DFT (r2SCAN) run on AlLiSe2 (Pna21), (110) surface finished: surface formation energy = 0.53 J m⁻²
r2SCAN, from the optical spectrum run on ThY3 (P63/mmc) finished: intraband plasma frequency = 2.81 eV
HSE06 with spin-orbit coupling where it matters, at 300 K run on BeZn2O3 (Imm2) finished: HSE06 hole DOS mass = 2.01 m0, conduction-band DOS effective mass from HSE06 = 0.33 m0
hybrid DFT (HSE06) run on VLi4O4F (P21) finished: calculated E_g = 5.87 eV